Computed values

Task: estimate the BEEF-vdW result for rhombohedral IrMg$_4$Rh$_3$ [R-3m, No. 166].
Answer: DOS near E$_F$ (about ±0.2 eV) 0.668 states/eV per atom

Task: estimate the LDA (VWN) result for a nanosheet of monoclinic PdTaTe$_2$ [P2$_1$/c, No. 14] (2 monolayers) (remark: doubtful).
Answer: DOS near E$_F$ (about ±0.2 eV) 0.469 states/eV per atom

Q: What does DFT-LDA give for orthorhombic AuPt [Cmmm, No. 65]?
A: The DOS near E$_F$ (about ±0.2 eV) is 0.567 states/eV per atom and the average band velocity magnitude at E$_F$ is 6.879 10⁵ m/s.

Task: estimate the HSE06 hybrid DFT result for the rhombohedral Bi$_2$PSn$_4$(10-11) surface [R-3m, No. 166] (3.7 Å thin film).
Answer: DOS near E$_F$ (about ±0.2 eV) 0.342 states/eV per atom

Q: What does SCAN+rVV10 give for Ba2MgAu [P4/mmm]?
A: The DOS near E$_F$ (about ±0.2 eV) is 1.048 states/eV per atom.

Q: What does r2SCAN meta-GGA give for the (11-20) surface of PtCu2Al2 [P3m1] (4.1 Å film) (remark: doubtful)?
A: The DOS near E$_F$ (about ±0.2 eV) is 0.556 states/eV per atom.

Task: estimate the WC result for the (10-10) surface of Mg3Y3Au2Cu [P-62m] (6.5 Å film).
Answer: DOS near E$_F$ (about ±0.2 eV) 0.904 states/eV per atom

Q: What does rev-vdW-DF2 give for the tetragonal AlLaPtSi$_2$(100) surface [I4mm, No. 107] (8.7 Å thin film)?
A: The DOS near E$_F$ (about ±0.2 eV) is 0.406 states/eV per atom.

Task: estimate the HSEsol result for the Cu3Au-type Ni$_3$Pt(111) surface (4.2 Å thin film).
Answer: DOS near E$_F$ (about ±0.2 eV) 0.420 states/eV per atom, near-E$_F$ spin polarization -33.75 % and maximum spin magnetic moment on a single atom 1.255 Bohr magnetons

Q: What does HISS give for the hexagonal Cu$_3$Sn(10-10) surface [P6$_3$/mmc, No. 194] (14.3 Å thin film)?
A: The DOS near E$_F$ (about ±0.2 eV) is 0.262 states/eV per atom.

Task: estimate the r2SCAN+SOC result for the (11-20) surface of Sc2BiS [R-3m] (5.7 Å film).
Answer: DOS near E$_F$ (about ±0.2 eV) 0.487 states/eV per atom

Task: estimate the r2SCAN+SOC result for the tetragonal La$_2$SbTe$_3$(100) surface [P4/nmm, No. 129] (11.1 Å thin film).
Answer: DOS near E$_F$ (about ±0.2 eV) 0.451 states/eV per atom

Q: What does GAM give for a slab model of the (100) surface of Au$_2$Cu$_8$Si (about 13 Å thick, orientation given in the ordered crystal's axes, with platinum in place of the outermost gold) (remark: doubtful)?
A: The DOS near E$_F$ (about ±0.2 eV) is 0.259 states/eV per atom.

Task: estimate the HSE12s result for monoclinic Ag$_3$Sn$_4$ [C2/m, No. 12].
Answer: DOS near E$_F$ (about ±0.2 eV) 0.340 states/eV per atom

Q: What does BLYP give for the tetragonal Ni$_3$Ta$_2$(100) surface [P4/nmm, No. 129] (4.7 Å thin film)?
A: The DOS near E$_F$ (about ±0.2 eV) is 1.264 states/eV per atom.

Q: What does optB88-vdW give for the orthorhombic AgSr$_2$Zn(010) surface [Amm2, No. 38] (9.1 Å thin film)?
A: The DOS near E$_F$ (about ±0.2 eV) is 0.539 states/eV per atom.